Simulation summary

HSE06 hybrid DFT predicts that AlHg2NaS4 [I-42m] has a theoretical energy band gap of 2.00 eV. GW (G0W0@HSE06) predicts that Ge3AsO4F3 [P1] has a theoretical energy band gap of 6.61 eV. r2SCAN meta-GGA predicts that Fe6MnGe6 [P6/mmm] (uniaxial [11-20] strain of +2%) has an atomic volume of 13.7 Å^3/atom. rVV10 gives MoV2Te6 [P-1] an electronic density of states near the Fermi level (within about 0.4 eV) of 0.617 states/eV per atom, a spin polarisation near the Fermi level of 0.97 % and a largest atomic spin magnetic moment of 0.568 μB. rev-vdW-DF2 gives Ge3SSe2Te3 [P3m1] an electronic density of states near the Fermi level (within about 0.2 eV) of 0.540 states/eV per atom. HSE06+D3 gives C6H12N3OP [R3m] a theoretical lowest direct band-gap energy E_dir of 5.628 eV. DFT-LDA predicts that SnInMgSb [P4mm] (uniaxial [001] strain of +1.5%) (remark: doubtful) has an electronic density of states near the Fermi level (within about 0.2 eV) of 0.418 states/eV per atom and a Fermi-surface average of v_F of 9.004 10⁵ m/s. HSE06+D3 predicts that C10H6Se2 [P-1] (P = 1.5 GPa) has an a of 5.568 Å, a b-axis lattice constant of 7.504 Å, a lattice parameter c of 9.784 Å, a density of 2.391 g cm⁻³, an average nearest-neighbor distance of 1.236 Å and a minimum first-shell distance around Se of 1.866 Å.